compound  symmetry  case  method  result
orthorhombic InSn$_{2}$SbTe$_{5}$  Cmc2$_{1}$, no. 36  ultrathin sheet, 2 monolayers  vdW-DF-C09  electron affinity χ 3.71 eV
rhombohedral Pt$_{3}$Ti$_{4}$  R-3, no. 148  $\mathrm{Hf_{Ti}}$ (site 2 of 3), substitution level 1/16  MACE-MPA-0 (machine-learned potential)  substitutional energy -0.02 eV